Simulation summary

compound; case; functional; mean Bader charge of Li [e]
wurtzite-type GaN with lithium substituted on 4.17% and niobium on 4.17% of the cation sites; cell and ions relaxed to zero stress, single Ga₄₄Li₂Nb₂N₄₈ SQS cell; r2SCAN+rVV10; 0.88